First-principles data

r2SCAN with HSE06 band edges run on wolframite-type MgMoO4, N-on-O substitution (NO), at (0.24, 0.12, 0.6), Wyckoff 4g, synthesis conditions most conducive to this defect (remark: further charges may be stable) finished: energy of defect formation with the Fermi level at the gap centre = 3.35 eV
DFT-r2SCAN run on rock-salt MgO, diffusion of the Cl_{O}-Vac_{O} complex, q = +1 (remark: At the highest saddle the closed shell isn't the lowest electronic state) finished: 3D migration barrier = 4.80 eV, highest saddle-point energy for solute jumps = 4.76 eV
DFT-r2SCAN run on cubic GdNi4Au (space group F-43m, no. 216) finished: gadolinium site moment = 7.10 Bohr magnetons, nickel site moment = -0.48 Bohr magnetons
DFT-r2SCAN run on orthorhombic Co3B (space group Pnma, no. 62), iridium dissolved at low concentration (remark: it replaces Co; with a chemical potential of 0.0 eV for the replaced atom) finished: solution enthalpy referenced to the pure solute element = 0.00 eV